We ran PBEsol ΔSCF on r2SCAN+rVV10 geometries on an F atom (bonded to Hf of the surface; accepting an H bond from O) of reacted SiMe3F (split into C3H9Si (on O) and F (on Hf)) on hydroxylated m-HfO2(-111) slab with 2.3 singly coordinated and 2.3 bridge-bonded OH groups per nm² of surface (coverage 0.76 per nm²) (remark: not checked against measurements; other products may be lower) and found that its core-level F 1s binding-energy shift (relative to F bonded to Si in gaseous SiMe3F) is -2.56 eV. We ran HSE06 ΔSCF on r2SCAN+rVV10 geometries on an F atom (bonded to B, and to Mg of the surface; one of 2 alike) of intact adsorbed BF3 on clean MgO(100) (coverage 0.71 per nm²) (remark: not checked against measurements) and found that its F 1s core-electron binding energy shift (ΔCEBE) relative to F bound to B in an isolated BF3 molecule is -3.93 eV.